r2SCAN gives Mo3W (space group Fm-3m) a bulk modulus of 285 GPa.
r2SCAN predicts that ZnCoZr (space group Cmcm) has a bulk modulus of 131 GPa.
r2SCAN+rVV10 predicts that Hg2La (space group P6/mmm) has a bulk modulus of 60 GPa.
r2SCAN+rVV10 predicts that Cs3SnTe3 (space group C2/c) has a bulk modulus of 13 GPa.